ordered Rb0.5K0.5AlBr4 (space group R-3, No. 148) / r²SCAN+rVV10 / principal component of the electric field gradient at the rubidium site: -1.80 ×10²¹ V/m² / EFG asymmetry parameter η at the Rb site: 0.00 / unsigned quadrupole coupling constant (QCC) of Rb: 5.82 MHz / Rb NQR frequency ν_NQR (highest line): 2.91 MHz / principal component of the electric field gradient at the potassium site: -0.028 ×10²¹ V/m² / EFG asymmetry parameter η at the K site: 0.00
Cs2In4O7 (space group P-31m, No. 162) / DFT-r2SCAN / principal component of the electric field gradient at the cesium site: -9.86 ×10²¹ V/m² / EFG asymmetry parameter η at the Cs site: 0.00 / unsigned quadrupole coupling constant (QCC) of Cs: 0.817 MHz / Cs NQR frequency ν_NQR (highest line): 0.175 MHz
CoNbTe2 (space group P3m1, No. 156) / r²SCAN+rVV10 / principal component of the electric field gradient at the cobalt site: -0.25 ×10²¹ V/m² / EFG asymmetry parameter η at the Co site: 0.00 / unsigned quadrupole coupling constant (QCC) of Co: 2.49 MHz / Co NQR frequency ν_NQR (highest line): 0.535 MHz / principal component of the electric field gradient at the niobium site: 3.30 ×10²¹ V/m² / EFG asymmetry parameter η at the Nb site: 0.00
ZrMoN2 (space group Pnma, No. 62) / DFT-r2SCAN / principal component of the electric field gradient at the zirconium site: 3.41 ×10²¹ V/m² / EFG asymmetry parameter η at the Zr site: 0.59 / unsigned quadrupole coupling constant (QCC) of Zr: 14.5 MHz / Zr NQR frequency ν_NQR (highest line): 4.11 MHz / principal component of the electric field gradient at the molybdenum site: 1.86 ×10²¹ V/m² / EFG asymmetry parameter η at the Mo site: 1
Ba2Pt4In3Ge (space group P-4m2, No. 115) / DFT-r2SCAN / principal component of the electric field gradient at the barium site: 2.03 ×10²¹ V/m² / EFG asymmetry parameter η at the Ba site: 0.92 / unsigned quadrupole coupling constant (QCC) of Ba: 11.6 MHz / Ba NQR frequency ν_NQR (highest line): 6.57 MHz / principal component of the electric field gradient at the germanium site: -3.01 ×10²¹ V/m² / EFG asymmetry parameter η at the Ge site: 0.00
Zr2TaZn6 (space group P6/mmm, No. 191) / DFT-r2SCAN / principal component of the electric field gradient at the zirconium site: -13.8 ×10²¹ V/m² / EFG asymmetry parameter η at the Zr site: 0.00 / unsigned quadrupole coupling constant (QCC) of Zr: 58.9 MHz / Zr NQR frequency ν_NQR (highest line): 17.7 MHz / principal component of the electric field gradient at the tantalum site: -38.3 ×10²¹ V/m² / EFG asymmetry parameter η at the Ta site: 0.00
Ca2Ag5Zn12 (space group R-3m) / DFT-r2SCAN / principal component of the electric field gradient at the calcium site: 0.27 ×10²¹ V/m² / EFG asymmetry parameter η at the Ca site: 0.00 / unsigned quadrupole coupling constant (QCC) of Ca: 0.266 MHz / Ca NQR frequency ν_NQR (highest line): 0.057 MHz
ordered Hf2CTe0.5Se0.5 (space group P-6m2, No. 187) / DFT-r2SCAN / principal component of the electric field gradient at the carbon site: 0.15 ×10²¹ V/m² / EFG asymmetry parameter η at the C site: 0.00 / principal component of the electric field gradient at the tellurium site: 15.5 ×10²¹ V/m² / EFG asymmetry parameter η at the Te site: 0.00 / principal component of the electric field gradient at the selenium site: 7.80 ×10²¹ V/m² / EFG asymmetry parameter η at the Se site: 0.00
CsRbSn2Sb2 (space group P3m1) / r²SCAN+rVV10 / principal component of the electric field gradient at the cesium site: -8.75 ×10²¹ V/m² / EFG asymmetry parameter η at the Cs site: 0.00 / unsigned quadrupole coupling constant (QCC) of Cs: 0.726 MHz / Cs NQR frequency ν_NQR (highest line): 0.156 MHz / principal component of the electric field gradient at the rubidium site: -2.62 ×10²¹ V/m² / EFG asymmetry parameter η at the Rb site: 0.00
InMo6S8 (space group R-3, No. 148) / DFT-r2SCAN / principal component of the electric field gradient at the indium site: -22.6 ×10²¹ V/m² / EFG asymmetry parameter η at the In site: 0.00 / unsigned quadrupole coupling constant (QCC) of In: 422 MHz / In NQR frequency ν_NQR (highest line): 70.3 MHz / principal component of the electric field gradient at the molybdenum site: 2.12 ×10²¹ V/m² / EFG asymmetry parameter η at the Mo site: 0.54
AgHf2TeO8 (space group Cmmm) / DFT-r2SCAN / principal component of the electric field gradient at the tellurium site: 6.55 ×10²¹ V/m² / EFG asymmetry parameter η at the Te site: 0.59
IrGa (space group C2/m, No. 12) / DFT-r2SCAN / principal component of the electric field gradient at the gallium site: -5.56 ×10²¹ V/m² / EFG asymmetry parameter η at the Ga site: 0.27 / unsigned quadrupole coupling constant (QCC) of Ga: 23.0 MHz / Ga NQR frequency ν_NQR (highest line): 11.6 MHz
SnO(SeO3) (space group Ima2, No. 46) / DFT-r2SCAN / principal component of the electric field gradient at the tin site: -5.67 ×10²¹ V/m² / EFG asymmetry parameter η at the Sn site: 0.76 / principal component of the electric field gradient at the selenium site: -35.6 ×10²¹ V/m² / EFG asymmetry parameter η at the Se site: 0.18
Na2ZnSe2 (space group Ibam) / DFT-r2SCAN / principal component of the electric field gradient at the sodium site: -0.73 ×10²¹ V/m² / EFG asymmetry parameter η at the Na site: 0.45 / unsigned quadrupole coupling constant (QCC) of Na: 1.85 MHz / Na NQR frequency ν_NQR (highest line): 0.954 MHz / principal component of the electric field gradient at the zinc site: 0.60 ×10²¹ V/m² / EFG asymmetry parameter η at the Zn site: 0.97
Y12Co5Sn (space group Immm, No. 71) / DFT-r2SCAN / principal component of the electric field gradient at the tin site: 3.90 ×10²¹ V/m² / EFG asymmetry parameter η at the Sn site: 0.79
LiCuIn2Se4 (space group I-4, No. 82) / r²SCAN+rVV10 / principal component of the electric field gradient at the lithium site: 0.00 ×10²¹ V/m² / principal component of the electric field gradient at the copper site: 0.58 ×10²¹ V/m² / EFG asymmetry parameter η at the Cu site: 0.00 / unsigned quadrupole coupling constant (QCC) of Cu: 3.07 MHz / Cu NQR frequency ν_NQR (highest line): 1.53 MHz / principal component of the electric field gradient at the selenium site: -20.8 ×10²¹ V/m²